{"formula": "FeBiO3", "sg": "R3c", "lab value": "FeBiO3 (perovskite): saturation moment per atom = 0.01 μB (in a saturating field, 5 K, weak ferromagnetism of canted antiferromagnet, epitaxial film, SQUID magnetometry)", "xc": "TPSS", "remark": "not the ground state", "magnetic moment per atom [μ_B/atom]": 0.65}
{"formula": "VHfS4", "case": "two-dimensional crystal", "xc": "PBE", "magnetic moment per atom [μ_B/atom]": 0.00}
{"formula": "VCoF5", "sg": "C2/c, monoclinic", "xc": "PBE+U", "magnetic moment per atom [μ_B/atom]": 0.14}
{"formula": "Co2CrGe", "sg": "Fm-3m, cubic", "case": "at 8 GPa", "xc": "PBEsol", "remark": "doubtful", "magnetic moment per atom [μ_B/atom]": 1.00}